Calculated properties

Q: What does RPBE//PBE0-D3(BJ) give for the gas-phase reaction Si(CH3)3(OC(CH3)(CHC(CH3)(O))) → Si(CH3)3(OH) + CH3C(O)CHCCH2 (remark: the same calculation in ωB97M-V missed its lab check on main-group barriers)?
A: The activation enthalpy at 298 K (one step) is 282.6 kJ/mol.

Q: What does PW6B95-D3(BJ)//ωB97X-D3(BJ) give for the insertion reaction Zn(CH3)2 + SiF2 → Zn(SiF2CH3)(CH3) in the gas phase (remark: the same calculation in ωB97M-V missed its lab check on activation energies)?
A: The activation enthalpy at 298 K (from separated reactants, singlet path) is -5.2 kJ/mol.

Q: What does r²SCAN-D4//PBE0-D3(BJ) give for the gas-phase reaction Al(CH3CH(CH2)CH3)2F → AlH(CH3CH(CH2)CH3)F + CH3C(CH2)CH3 (remark: the same calculation in ωB97M-V missed its lab check on main-group barriers; the saddle lies below the separated products)?
A: The activation enthalpy at 298 K (one step) is 95.5 kJ/mol.

Task: estimate the r²SCAN-D4//ωB97X-D3(BJ) result for the protolytic ligand substitution of MoCl4(g) with CH3CH(CH3)OH(g) that produces Mo(CH3CH(CH3)O)Cl3(g) and releases HCl(g) (remark: the same calculation in ωB97M-V missed its lab check on activation energies; the saddle lies below the separated products).
Answer: activation enthalpy at 298 K (from separated reactants, triplet path) -19.5 kJ/mol

Q: What does ωB97M-V//PBE0-D3(BJ) give for the gas-phase reaction Ru(allyl)2(CO)2 + H2 → Ru(allyl)H(CO)2 + propene (remark: not checked against measurements; oxidative addition wasn't searched)?
A: The activation enthalpy at 298 K (one step, from separated reactants) is 111.7 kJ/mol, the Gibbs energy of activation at 298 K and 1 bar (one step, from separated reactants) is 142 kJ/mol, the Gibbs energy of activation at 500 K and 1 bar (one step, from separated reactants) is 164 kJ/mol and the Gibbs energy of activation at 700 K and 1 bar (one step, from separated reactants) is 187 kJ/mol.

Q: What does PBE0-D3(BJ)//ωB97X-D3(BJ) give for the ligand-exchange pathway from TiI4 + SiH2Cl2 to TiHI3 + SiHCl2I in the gas phase (remark: not checked against measurements; the saddle lies below the separated products)?
A: The activation enthalpy at 298 K (from separated reactants, singlet path) is 91.9 kJ/mol.

Q: What does r²SCAN-D4//ωB97X-D3(BJ) give for the gas-phase reaction Hf(CH3O)3Cp + Si(OH)(NH2)3 → Hf(OSi(NH2)3)(CH3O)2Cp + CH3OH (second reactant: a molecular model of a silanol on nitride; surface modeled: silicon nitride) (remark: not checked against measurements; the saddle lies below the separated products)?
A: The activation enthalpy at 298 K (from separated reactants, singlet path) is -38.5 kJ/mol.

Q: What does r²SCAN+rVV10//PBE0-D3(BJ) give for the gas-phase reaction Zn(C2H5)F → ZnHF + C2H4 (remark: the same calculation in ωB97M-V missed its lab check on main-group barriers)?
A: The activation enthalpy at 298 K (one step) is 214.8 kJ/mol.

Q: What does ωB97M(2)//PBE0-D3(BJ) give for the gas-phase reaction BiH2(OiPr) → BiH3 + Me2CO (remark: not checked against measurements)?
A: The activation enthalpy at 298 K (one step) is 198.0 kJ/mol.

Task: estimate the optB88-vdW//PBE0-D3(BJ) result for the gas-phase reaction Hacac → CH3CCC(CH3)O + H2O (Hacac: acetylacetone (enol)) (remark: the same calculation in ωB97M-V missed its lab check on main-group barriers).
Answer: activation enthalpy at 298 K (one step) 356.4 kJ/mol

Task: estimate the CCSD(T)//PBE0-D3(BJ) result for the gas-phase reaction ZrCl4 + H2S → ZrCl3(SH) + HCl (remark: not checked against measurements; the barrier from the reactants' complex may be much higher).
Answer: activation enthalpy at 298 K (one step, from separated reactants) 65.7 kJ/mol

Q: What does ωB97M(2)//PBE0-D3(BJ) give for the gas-phase reaction SiH3OCH(CH3)2 → SiHOCH(CH3)2 + H2 (remark: the same calculation in ωB97M-V missed its lab check on main-group barriers)?
A: The activation enthalpy at 298 K (one step) is 271.8 kJ/mol.

Q: What does CCSD(T)//PBE0-D3(BJ) give for the gas-phase reaction GaH2(vinyl) → GaH + C2H4 (remark: not checked against measurements)?
A: The activation enthalpy at 298 K (one step) is 253.3 kJ/mol.

Q: What does ωB97M-V//PBE0-D3(BJ) give for the gas-phase reaction SiH3OH → SiHOH + H2 (remark: this method missed its lab check on main-group barriers)?
A: The activation enthalpy at 298 K (one step) is 267.4 kJ/mol.

Task: estimate the PBE0-D3(BJ) result for the gas-phase reaction GeH3(NEtMe) → GeH2 + HNEtMe (remark: not checked against measurements).
Answer: activation enthalpy at 298 K (one step) 202.5 kJ/mol and activation entropy at 298 K and 1 bar (one step) -1 J/(mol K)

Q: What does r²SCAN-D4//PBE0-D3(BJ) give for the gas-phase reaction Al(N(CH3)2)2(hfac) → AlH(N(CH3)2)(hfac) + CH3NCH2 (hfac: hexafluoroacetylacetonate) (remark: the same calculation in ωB97M-V missed its lab check on main-group barriers)?
A: The activation enthalpy at 298 K (one step) is 208.5 kJ/mol.

Q: What does r²SCAN-D4//ωB97X-D3(BJ) give for the gas-phase silylation Cu(P(CH3)3)Cp + SiH4 → Cu(P(CH3)3)(SiH3) + CpH (remark: not checked against measurements; the saddle lies below the separated products)?
A: The activation enthalpy at 298 K (from separated reactants, singlet path) is 88.9 kJ/mol.

Q: What does ωB97M(2)//PBE0-D3(BJ) give for the gas-phase reaction SiH4 + HF → SiH3F + H2 (remark: not checked against measurements; the barrier from the reactants' complex may be much higher)?
A: The activation enthalpy at 298 K (one step, from separated reactants) is 135.6 kJ/mol.

Q: What does PBE0-D3(BJ) give for the gas-phase reaction WO2Cl2 + H2 → WO2HCl + HCl (remark: not checked against measurements)?
A: The activation enthalpy at 298 K (one step, from separated reactants) is 135.6 kJ/mol and the activation entropy at 298 K and 1 bar (one step, from separated reactants) is -112 J/(mol K).

Task: estimate the PBE0-D3(BJ) result for the gas-phase reaction VCl4 + H2O → VCl3(OH) + HCl (remark: not checked against measurements; the barrier from the reactants' complex may be much higher).
Answer: activation enthalpy at 298 K (one step, from separated reactants) 33.4 kJ/mol and activation entropy at 298 K and 1 bar (one step, from separated reactants) -138 J/(mol K)

Q: What does CCSD(T)//PBE0-D3(BJ) give for the gas-phase reaction Al(CH3O)Cl2 → AlHCl2 + HCHO (remark: the same calculation in ωB97M-V missed its lab check on main-group barriers; the saddle lies below the separated products)?
A: The activation enthalpy at 298 K (one step) is 185.1 kJ/mol.

Q: What does r²SCAN-D4//ωB97X-D3(BJ) give for the gas-phase conversion of RuF5 to Ru(NH2NH)F4 via protonolysis by N2H4 with release of HF (remark: the same calculation in ωB97M-V missed its lab check on activation energies)?
A: The activation enthalpy at 298 K (from separated reactants, doublet path) is -93.1 kJ/mol.

Q: What does CCSD(T)//PBE0-D3(BJ) give for the gas-phase reaction Ga(NMe2)3 + HF → GaF(NMe2)2 + HNMe2 (remark: not checked against measurements; the reactants first form a complex; the barrier from the reactants' complex may be much higher)?
A: The activation enthalpy at 298 K (one step, from separated reactants) is -39.1 kJ/mol.

Q: What does PW6B95-D3(BJ)//ωB97X-D3(BJ) give for MoCl4 + H2O → MoH(OH)Cl4 (gas phase, oxidative addition) (remark: the same calculation in ωB97M-V missed its lab check on activation energies)?
A: The activation enthalpy at 298 K (from separated reactants, singlet path) is 205.1 kJ/mol.